compound & space group & system & method & remark & result \\
\hline
phenacite-type germanium nitride & - & -4.5% biaxial strain in (0001), no Poisson relaxation & CHGNet 0.3.0+D3(BJ) (machine-learned potential) & - & E$_{strain}$ 66.95 meV/atom; mean in-plane normal stress in the tension-positive convention -19.87 GPa \\
Hf$_{2}$TiSnO$_{8}$ & #71 & [010] axis strained by +1.5%, remaining dimensions unchanged & SevenNet-l3i5 (machine-learned potential) & - & E$_{strain}$ 3.108 meV/atom; uniaxial stress (tension positive) 5.375 GPa \\
ordered Mg$_{0.5}$Zn$_{0.5}$O & #164 & +1.2% uniaxial strain parallel to [11$\bar{2}$0] & PET-MAD-S 1.6 (machine-learned potential) & - & E$_{strain}$ 1.102 meV/atom; uniaxial stress (tension positive) 3.032 GPa \\
ordered Ga$_{0.5}$Al$_{0.5}$P & #160 & ε$_{biax}$ = +3.6% in the (0001) plane & GFN1-xTB (tight binding) & - & E$_{strain}$ 24.91 meV/atom; mean in-plane normal stress in the tension-positive convention 4.743 GPa \\
lithium orthotitanate & #63 & -1% uniaxial strain parallel to [001] & rigid-ion Morse (force field) & - & E$_{strain}$ 0.415 meV/atom; uniaxial stress (tension positive) -1.307 GPa \\
BaCaTi2O6 & P4/mmm & -2.4% biaxial strain in the (110) plane, other dimensions held & SevenNet-l3i5+D3(BJ) (machine-learned potential) & - & E$_{strain}$ 19.63 meV/atom; mean in-plane normal stress in the tension-positive convention -11.53 GPa \\
wurtzite copper(I) chloride & #186 & -0.8% uniaxial strain parallel to [1$\bar{1}$00] & PET-OMAD-S+D3(BJ) (machine-learned potential) & - & E$_{strain}$ 0.050 meV/atom; uniaxial stress (tension positive) -0.107 GPa \\
FeCo3Ni & Cm & -1.5% biaxial strain in the (001) plane & PBEsol & doubtful & E$_{strain}$ 5.523 meV/atom \\
Lu2AsPO8 & I-4m2 & -0.8% biaxial strain in the (100) plane & PBEsol & - & E$_{strain}$ 2.110 meV/atom; mean in-plane normal stress in the tension-positive convention -3.265 GPa \\
AgCu4NiSn2 & Amm2 & +1% biaxial strain in the (100) plane, other dimensions held & PBEsol & doubtful & E$_{strain}$ 2.134 meV/atom \\
ordered Sn$_{0.375}$Si$_{0.125}$Ge$_{0.5}$ & #215 & ε$_{biax}$ = +0.8% in the (001) plane & GFN1-xTB (tight binding) & - & E$_{strain}$ 0.860 meV/atom; mean in-plane normal stress in the tension-positive convention 0.628 GPa \\
cubic CsPbBr3 & Pm-3m & -1.5% biaxial strain in the (111) plane & PET-OMat-S (machine-learned potential) & - & E$_{strain}$ 1.193 meV/atom; mean in-plane normal stress in the tension-positive convention -0.287 GPa \\
Zn2AsBr & P2, monoclinic & +1.6% biaxial strain in the (001) plane & PET-MAD-S 1.6+D3(BJ) (machine-learned potential) & - & E$_{strain}$ 2.517 meV/atom; mean in-plane normal stress in the tension-positive convention 1.063 GPa \\
W$_{2}$Mo & #164 & +3% biaxial strain in (0001), no Poisson relaxation & PET-MAD-S 1.6 (machine-learned potential) & - & E$_{strain}$ 43.55 meV/atom; mean in-plane normal stress in the tension-positive convention 13.95 GPa \\
GaAl2B2As5 & Imm2 & -3% uniaxial strain along [100] & LDA & - & E$_{strain}$ 8.711 meV/atom; uniaxial stress (tension positive) -5.184 GPa \\
Ag3Cu3Sn2 & Pm & -1% uniaxial strain along [001] & PET-OMat-S (machine-learned potential) & - & E$_{strain}$ 0.197 meV/atom; uniaxial stress (tension positive) -0.401 GPa \\
ZrSi$_{5}$N$_{8}$ & #82 & ε$_{biax}$ = +0.75% in the (001) plane & PET-OMAD-S (machine-learned potential) & - & E$_{strain}$ 0.938 meV/atom; mean in-plane normal stress in the tension-positive convention 1.986 GPa \\
MgZn$_{2}$S$_{3}$ & #156 & ε$_{biax}$ = +2% in the (0001) plane & PET-OMAD-S+D3(BJ) (machine-learned potential) & - & E$_{strain}$ 6.474 meV/atom; mean in-plane normal stress in the tension-positive convention 2.573 GPa \\
Ag$_{2}$ZnC$_{4}$N$_{4}$S$_{4}$ & #15 & +0.75% uniaxial strain parallel to [100] & PBEsol & - & E$_{strain}$ 0.098 meV/atom; uniaxial stress (tension positive) 0.211 GPa \\
magnesium tin nitride & #160 & +3% biaxial strain in (11$\bar{2}$0), no Poisson relaxation & PET-MAD-S 1.6 (machine-learned potential) & - & E$_{strain}$ 22.04 meV/atom; mean in-plane normal stress in the tension-positive convention 7.875 GPa \\
delafossite AgTaN$_{2}$ & - & ε$_{biax}$ = +2% in the (0001) plane & MACE-MPA-0 (machine-learned potential) & - & E$_{strain}$ 11.66 meV/atom; mean in-plane normal stress in the tension-positive convention 6.386 GPa \\
GeSc2S2Te2 & - & sheet, +2% biaxial strain in its plane & LDA & - & E$_{strain}$ 6.501 meV/atom; mean in-plane 2D stress (positive = tensile) 3.176 N/m \\
Tl$_{2}$LiInCl$_{6}$ & #164 & +2% uniaxial strain parallel to [0001] & PET-OMat-S (machine-learned potential) & - & E$_{strain}$ 1.012 meV/atom; uniaxial stress (tension positive) 0.562 GPa \\
Hf2ZrTiO8 & I-42m & -0.8% uniaxial strain along [100] & PET-OMAD-S (machine-learned potential) & - & E$_{strain}$ 0.643 meV/atom; uniaxial stress (tension positive) -2.372 GPa \\
ordered Zn$_{0.25}$Cd$_{0.75}$O & #215 & ε$_{biax}$ = -0.5% in the (111) plane & LDA & - & E$_{strain}$ 0.334 meV/atom; mean in-plane normal stress in the tension-positive convention -0.737 GPa \\
ordered W$_{0.75}$Mo$_{0.25}$O$_{3}$ & #123 & +2% biaxial strain in (110), no Poisson relaxation & LDA & doubtful & E$_{strain}$ 18.05 meV/atom \\
ordered AlSe$_{0.75}$S$_{0.25}$ & #156 & ε$_{biax}$ = -1.5% in the (0001) plane & PBE+D3(BJ) & - & E$_{strain}$ 4.183 meV/atom; mean in-plane normal stress in the tension-positive convention -1.884 GPa \\
ordered W$_{0.5}$Mo$_{0.5}$GeSi & #12 & ε$_{biax}$ = +0.75% in the (010) plane & PET-OMAD-S (machine-learned potential) & - & E$_{strain}$ 2.093 meV/atom; mean in-plane normal stress in the tension-positive convention 3.108 GPa \\
Ba$_{2}$PbTiO$_{6}$ & #25 & -3.6% uniaxial strain parallel to [100] & PBEsol & - & E$_{strain}$ 10.97 meV/atom; uniaxial stress (tension positive) -5.831 GPa \\
MgZr$_{2}$O$_{5}$ & #63 & ε$_{biax}$ = +0.75% in the (001) plane & rigid-ion Morse (force field) & - & E$_{strain}$ 1.914 meV/atom; mean in-plane normal stress in the tension-positive convention 2.916 GPa \\
ordered CuInS$_{1.5}$Se$_{0.5}$ & #5 & +0.5% uniaxial strain parallel to [010] & r2SCAN & - & E$_{strain}$ 0.073 meV/atom; uniaxial stress (tension positive) 0.217 GPa \\
silver copper sulfide & #63 & -3.6% biaxial strain in (010), no Poisson relaxation & LDA & doubtful: it relaxed to a cell whose proportions differ from the given one's by over 8% & E$_{strain}$ 21.68 meV/atom; mean in-plane normal stress in the tension-positive convention -6.198 GPa \\